Calculated properties

Q: What does G0W0@ωB97X-D3(BJ)//ωB97X-D3(BJ) give for gaseous P(NEt2)2(OH) (name: bis(diethylamino)(hydroxy)phosphine) (remark: not checked against measurements)?
A: The binding energy of occupied level 21 (counted from the highest, with levels of like energy grouped) is 20.6 eV, the binding energy of occupied level 22 (counted from the highest, with levels of like energy grouped) is 20.9 eV, the binding energy of occupied level 23 (counted from the highest, with levels of like energy grouped) is 22.8 eV, the binding energy of occupied level 24 (counted from the highest, with levels of like energy grouped) is 23.4 eV, the binding energy of occupied level 25 (counted from the highest, with levels of like energy grouped) is 24.2 eV and the binding energy of occupied level 26 (counted from the highest, with levels of like energy grouped) is 27.5 eV.